DFT results

r2SCAN meta-GGA gives CdHgTe2 (P4/nmm) (4 + 4 superlattice) a mass per unit volume of 8.293 g/cm³, a mean NN distance of 3.006 Å, a lattice parameter a of 4.278 Å, a unit-cell edge length c of 24.87 Å, an average distance from Cd to its 6 nearest neighbors of 3.028 Å and an average distance from Hg to its 6 nearest neighbors of 3.080 Å.
HSE06 hybrid DFT gives GePoS (P2<sub>1</sub>/m, No. 11) (remark: doubtful: it includes the strain energy of another functional's geometry) a formation energy of 0.07 eV per atom.
SevenNet-0 (machine-learned potential) predicts that BaNiPdGa (P2/m) (1 + 1 superlattice) has a B<sub>0</sub> of 53 GPa.
PET-OMat-S (machine-learned potential) gives Co<sub>4</sub>LiGaGe<sub>2</sub> (P4/nmm, No. 129) (superlattice period 2 + 2) a B<sub>0</sub> of 156 GPa.